Simulation summary

- CaCd₂As₂ (P3̄m1), p-type transport: HSE06 + spin-orbit coupling highest power factor over relaxation time (with a coefficient of at least 100 microvolt per K, 600 K) 18 ×10¹⁰ W/(m K² s)
- ScAs₃O₉ (Cc), n-type carriers: HSE06 + spin-orbit coupling highest power factor over relaxation time (300 K) 3.1 ×10¹⁰ W/(m K² s), highest power factor over relaxation time (600 K) 8.2 ×10¹⁰ W/(m K² s), highest power factor over relaxation time (900 K) 13 ×10¹⁰ W/(m K² s)